[r2SCAN+rVV10] BaLa2PtTe5 in P4/mbm: energy spacing of the two uppermost valence bands = 0.28 eV
[r2SCAN] La₈Al in I4/mmm, no. 139: interband imaginary permittivity ε″ at 3 eV = 8.0, interband imaginary permittivity ε″ at 5 eV = 4.3